DFT results

Sn<sub>5</sub>Se<sub>8</sub> (space group R-3m) by r2SCAN+rVV10 → modulus of elasticity in shear 20 GPa, Young's modulus 50 GPa
Ga<sub>2</sub>Te<sub>3</sub> (space group I-4) by r2SCAN+rVV10 → modulus of elasticity in shear 19 GPa, Young's modulus 48 GPa
YHfN<sub>2</sub> (space group R-3m) by r2SCAN meta-GGA → modulus of elasticity in shear 164 GPa, Young's modulus 396 GPa
CsSc3Te5 (space group P21/m) by r2SCAN+rVV10 → modulus of elasticity in shear 19 GPa, Young's modulus 49 GPa
NbMo<sub>3</sub>B<sub>5</sub> (space group Cmcm) by r2SCAN meta-GGA → modulus of elasticity in shear 213 GPa, Young's modulus 522 GPa
ZrNb<sub>5</sub>C<sub>6</sub> (space group C2/m) by r2SCAN meta-GGA → modulus of elasticity in shear 207 GPa, Young's modulus 504 GPa
MnAu<sub>3</sub>Pb<sub>2</sub>Sn<sub>2</sub> (space group P-3m1) by r2SCAN meta-GGA → modulus of elasticity in shear 21 GPa, Young's modulus 58 GPa
W<sub>4</sub>Ni<sub>2</sub>Rh<sub>3</sub>Ir<sub>7</sub> (space group Pm) by r2SCAN meta-GGA → modulus of elasticity in shear 160 GPa, Young's modulus 414 GPa
Mo17O24 (space group R-3) by r2SCAN+U → modulus of elasticity in shear 58 GPa, Young's modulus 158 GPa
LiBe<sub>2</sub>BO<sub>4</sub> (space group Pc) by r2SCAN meta-GGA → modulus of elasticity in shear 135 GPa, Young's modulus 330 GPa
NaNbN<sub>2</sub> (space group R-3m) by r2SCAN meta-GGA → modulus of elasticity in shear 103 GPa, Young's modulus 249 GPa
Zn2Fe3RhO8 (space group P4332) by r2SCAN+U → modulus of elasticity in shear 66 GPa, Young's modulus 177 GPa